Computed values

Formula & System & Functional & Remark & Result \\
\hline
fluorine-passivated wurtzite ZnO(10-10) with 11.9 fluorine atoms per nm² & ligand transfer F* + SiHCl3 → Cl* + SiHFCl2, which hands Cl to a top Zn atom (originally bonded to 4 F and 1 O), 1.34 nm² slab cell & RPBE//r2SCAN+rVV10 & not checked against measurements; the by-product is still bonded; the surface is metastable, as it has a lower form & reaction energy (from the separated reactants to the adsorbed products, before desorption) 1.89 eV \\
H interstitial in 3:1:1 (In:Ga:Zn) amorphous In-Ga-Zn oxide & N = 168 atoms, sample 2 & DD-PBE0 + transition-state theory with r2SCAN prefactors & a learned potential made the glass; the activation energy is too high, to judge by measurements & log10 of the defect's diffusivity in cm²/s (charge +1, at 100 °C) -18.2; log10 of the defect's diffusivity in cm²/s (charge +1, at 200 °C) -14.5; log10 of the defect's diffusivity in cm²/s (charge +1, at 300 °C) -12.1 \\
clean InAs(110) surface & surface In atom (bonded to H and 3 As; 0.1 Å below the adsorbate-free surface's top heavy atom) beside the adsorbed product of the step H2 → H* + H* (H2 dissociates at a bond to H), adsorbed at an areal density of 0.64/nm² & r2SCAN ΔSCF on r2SCAN+rVV10 geometries & its lab check passed, but had no case like this; the product may have lower forms & core-level In 3d5/2 binding-energy shift (relative to the substrate's own line) -0.16 eV; initial-state part of the In 3d5/2 shift (relative to the substrate's own line) -0.41 eV; final-state (screening) part of the In 3d5/2 shift (relative to the substrate's own line) 0.25 eV \\
a-Si:H supercell of composition H12Si108 (hydrogen atomic fraction 10%) & one Kr atom, at one cell's bottleneck, in a ring of 11 Si atoms, centred 0.69 Å from the nearest atom of the undisturbed glass, closest contact Kr to H 2.38 Å & r2SCAN+rVV10 & not checked against measurements; a learned potential made the glass & barrier to permeation (highest point of the easiest path through the glass, relative to the free gas) 3.70 eV; barrier to diffusion (highest point of the easiest path through the glass, relative to the lowest site) 2.81 eV; zero-point correction to the barrier to permeation 0.02 eV \\